DFT results

compound  space group  case  method  remark  result
[Pd(C$_3$H$_4$N$_2$)(H$_2$O)$_3$]²⁺ dissolved in water  -  square planar, singlet, ligand bound by 1 ring N, protonated at ring N; ligand, in any protonation state: imidazole  ωB97M-V/SMD//B3LYP-D4 with no outer waters  -  HOMO energy -9.631 eV; orbital energy of the possibly diffuse LUMO -0.698 eV; gas-to-solution transfer energy (continuum solvent model) -845.0 kJ/mol; electric dipole moment with respect to the center of mass 2.49 D
gas-phase dissociation SnCl3(StBu)⁻ → SnCl2(StBu)⁻ + Cl  -  -  ωB97M-V//ωB97X-D3(BJ)  not checked against measurements  E$_{diss}$ at 0 K 2.07 eV
RhF$_6$ + CH$_3$ → RhF$_5$ + CH$_3$F (abstraction, gas phase)  -  -  ωB97X-D3(BJ)  -  Hirshfeld stockholder charge on the first product's rhodium atom 0.99 e; new C–F bond length in the second product 1.39 Å; Mayer bond order of the new C-F bond in the second product 0.86; Hirshfeld charge of the carbon atom in the second product -0.01 e
SiN:H (amorphous, H content 20 at.%, model Si$_{44}$N$_{62}$H$_{26}$)  -  reaction Si-H + H2 → Si-H + H2 of one molecule with one Si-H bond, at one 1.47 Å bond picked as typical, with the attacked Si bonded to 1 H and 3 N, and the leaving H to 1 Si, before the molecule comes  r2SCAN+rVV10  the glass is a bond-switching model  atoms-in-molecules (AIM) charge on the Si undergoing attack 2.97 e; q$_{Bader}$(leaving H) -0.68 e
amorphous In-Ga-Zn-O (In:Ga:Zn = 1:2:1)  -  O atom (bonded to 4 Ga; to 3 Ga without the defect; 3.43 Å from the defect) at an O vacancy (charge +2; the missing O was bonded to 2 Ga and 1 Zn; nearest metals Zn at 2.2 Å, Ga at 2.3 Å, Ga at 2.6 Å, Zn at 3.3 Å and Zn at 3.5 Å)  HSE06 on r2SCAN geometries  such values missed their lab check; a learned potential made the glass  ¹⁷O quadrupole coupling C_Q (eQV_zz/h) 4.08 MHz
amorphous Ga-Zn oxide (Ga:Zn = 5:1)  -  Ga atom (neighbours O at 1.80, 1.85 and 1.87 Å; nearest metal Ga at 2.74 Å; 1.58 Å from the defect) at an O vacancy (charge +1; the missing O was bonded to 3 Ga and 1 Zn; nearest metals Ga at 1.6 Å, Ga at 1.9 Å, Zn at 2.6 Å, Ga at 2.8 Å and Ga at 3.6 Å)  r2SCAN  not checked against measurements; a learned potential made the glass; this method's Ga and In couplings were 30 to 70% too small in two measured radicals; the isotropic part lacks core polarization; this form is never the stable one in HSE06  a$_{iso}$ for ⁶⁹Ga 665 MHz; principal value of A(⁶⁹Ga) with the smallest magnitude 607 MHz; ⁶⁹Ga hyperfine coupling A$_{yy}$ (intermediate-magnitude principal value) 617 MHz; largest-magnitude principal component of the gallium-69 hyperfine interaction 770 MHz
an isolated pair of neutral P and Ni atoms  -  lowest electronic state found, classical scattering by the repulsive part of the potential, by centre-of-mass energy  scalar-relativistic MP2  not checked against measurements; less sure, as one determinant describes the pair poorly; far from CCSD(T), as second order isn't enough  transport cross-section σ$_{tr}$ at E = 100 eV 2.80 Å²; transport cross-section σ$_{tr}$ at E = 300 eV 1.75 Å²; transport cross-section σ$_{tr}$ at E = 1000 eV 0.895 Å²; transport cross-section σ$_{tr}$ at E = 3000 eV 0.418 Å²
quartz (SiO$_2$)  P3$_2$21, trigonal  Ag at an interstitial site, total spin moment of 1 μB in the 0 charge state and 0 μB in the -1 charge state, with a metastable structure in the 0 charge state  DD-r2SCAN  one charge is never the lowest (negative U); such values missed their lab check  emission linewidth at 0 K for electron capture by the 0 charge state 0.65 eV; luminescence band width at 0 K for capture of a hole by the defect with charge -1 0.61 eV
ZrF$_4$($\bar{1}$11) in the β phase  -  reaction Zr(CO)* + 4 F* → Zr vacancy + ZrF4(CO)(g) at a top Zr atom (originally bonded to 6 F), 1.80 nm² supercell  ωB97M-V//r2SCAN+rVV10  not checked against measurements  energy required for desorption of the etch product 2.65 eV
amorphous HfO$_2$ with 6.7×10¹⁴ OH/cm²  -  reaction MoCl5 → MoCl4* + Cl* at a full inhibitor layer of butanethiol (bound by BuSH + OH* → C4H9S* + H2O; 3.3 per nm²), surface cell area 1.19 nm²  optB88-vdW//r2SCAN+rVV10  not checked against measurements; one patch of a glass that a learned potential made; other bonds change too  reaction energy with the products still adsorbed, referenced to the separated reactants -0.81 eV
Ti$_5$Si$_3$  P6$_3$/mcm, hexagonal  $\mathrm{Ru_{i}}$ migration  r2SCAN  not checked against measurements  diffusion barrier along [001] 0.45 eV; activation energy for migration in three dimensions 3.16 eV; solution energy at the highest saddle point, relative to bulk Ru 1.54 eV
O_i near the a-Al$_2$O$_3$/a-InGaZnO$_4$ interface  -  0.8 Å into the amorphous InGaZnO4 from interface 1, bonded to 1 O at charge +2, bonded to 1 Al + 1 Ga + 1 Zn at charge -2  r2SCAN  one site in one model; a metastable level in HSE06; the glass itself may hold the carrier; the same calculation in HSE06 missed its lab check  (+1/0) charge transition level above the VBM of amorphous InGaZnO$_4$ 0.72 eV
bare cubic TaN(100), distorted  -  -  r2SCAN+rVV10  the thin slab distorts; the surface is metastable, as it has a lower form  workfunction 3.34 eV
scission of surface-bound H$_2$ to 2 surface-bound H atoms on the Co/Si termination of CoSi(100)  -  -  RPBE//rev-vdW-DF2  not checked against measurements  Δ$_r$E for separately adsorbed species 0.21 eV
beta-Ga2O3  C2/m  vacancy of Ga, charge +2, spin 3/2, on the Ga site with 4 O at a mean 1.84 Å, about C1 symmetry, nucleus: O with 1 O at 1.31 Å and 2 Ga at 2.01 to 2.22 Å, 5.48 Å from the atom with the most spin  HSE06  a lower, rearranged state exists; the state is in doubt; the ground state is unsure  principal component of A(¹⁷O) with the smallest absolute value 7.85 MHz; oxygen-17 hyperfine interaction tensor eigenvalue with the middle absolute value 9.75 MHz; principal component of A(¹⁷O) with the largest absolute value -54.0 MHz; core-polarization contribution to the ¹⁷O isotropic hyperfine coupling constant 17.1 MHz
dissociation of adsorbed Cu(C$_2$H$_5$) into Cu* and C$_2$H$_5$* on Cu(111)  -  -  RPBE//rev-vdW-DF2  this method puts whole depositions too far uphill  Δ$_r$E for separately adsorbed species 0.61 eV
h-BN  -  B-site vacancy adjacent to O incorporated on the N sublattice, -2 charge state, lattice parameters fixed at experimental values  r2SCAN  -  Bader effective charge of an individual N atom at a distance of 3.0 Å from the defect center -2.20 e; mean QTAIM charge q(N) of 3 atoms 3.1 Å from the centre of the defect -2.22 e; mean QTAIM charge q(B) of 3 atoms 3.2 Å from the centre of the defect 2.23 e; Bader effective charge of an individual B atom at a distance of 3.6 Å from the defect center 2.21 e; Bader effective charge of an individual N atom at a distance of 3.6 Å from the defect center -2.21 e; mean QTAIM charge q(N) of 2 atoms 4.0 Å from the centre of the defect -2.20 e
the gas-phase reaction TaCl4(NiPr2) → TaHCl4 + iPrN=CMe2  -  -  ωB97M-V//PBE0-D3(BJ)  not checked against measurements; the saddle lies below the separated products  enthalpy of activation, ΔH‡, at T = 298 K for one step 177.1 kJ/mol; Gibbs free energy of activation at 298 K and 1 bar (one step) 180 kJ/mol; Gibbs free energy of activation at 500 K and 1 bar (one step) 181 kJ/mol; Gibbs free energy of activation at 700 K and 1 bar (one step) 182 kJ/mol
amorphous In-Ga-Zn-O (In:Ga:Zn = 5:1:6)  -  O atom (bonded to 1 In, 1 Ga and 2 Zn; 3.15 Å from the defect) at an O vacancy (charge +2; the missing O was bonded to 1 In, 1 Ga and 2 Zn; nearest metals In at 2.2 Å, Zn at 2.6 Å, Zn at 2.8 Å, Ga at 2.9 Å and Zn at 3.0 Å)  r2SCAN  such values missed their lab check; a learned potential made the glass; the structure isn't a minimum in HSE06  ¹⁷O quadrupole coupling C_Q (eQV_zz/h) 2.75 MHz; quadrupolar asymmetry 0.81
gas-phase electron-impact dissociative ionization CF$_3$NF$_2$ + e⁻ → F⁺ + NF$_2$CF$_2$ + 2e⁻  -  parent molecule: pentafluoromethylamine  r2SCAN-D4//ωB97X-D3(BJ)  -  thermochemical onset at 0 K 22.75 eV
gamma-InSe  R3m, rhombohedral  Zn at an interstitial site, chemical potentials referenced to the elemental phases  HSE06  a lower state may be missing; not checked against measurements  energy of defect formation with the Fermi level at the gap centre 0.92 eV; equilibrium charge state for a mid-gap Fermi level 2 e; defect formation energy of the +2 charge state for E$_F$ at the valence band edge -0.24 eV; defect formation energy of the +1 charge state for E$_F$ at the valence band edge 0.69 eV; defect formation energy of the 0 charge state for E$_F$ at the valence band edge 1.74 eV
gaseous ReCl5  -  name: rhenium pentachloride  ωB97M-V//ωB97X-D3(BJ)  -  energy change of the cation on relaxation from the neutral geometry -0.18 eV; energy change of the anion on relaxation from the neutral geometry -0.78 eV
gaseous ZnClI  -  name: chloroiodozinc  ωB97X-D3(BJ)  -  net atomic charge of zinc in the Hirshfeld scheme 0.49 e; net atomic charge of chlorine in the Hirshfeld scheme -0.29 e; net atomic charge of iodine in the Hirshfeld scheme -0.20 e
a-InGaZnO$_4$ with OH coverage of 6.9 nm⁻²  -  Cl atom (bonded to Hf; accepting an H bond from O; Cl-Hf 2.43 Å) of intact adsorbed HfCl4, θ = 0.86 nm⁻²  r2SCAN+rVV10  one small patch, and a learned potential made the glass; the surface is metastable, as it has a lower form; a bond of the surface opens  d(H···A) of the H-bond accepted from O 2.43 Å; vertical offset Δz from the highest non-H atom of the pre-adsorption surface 1.7 Å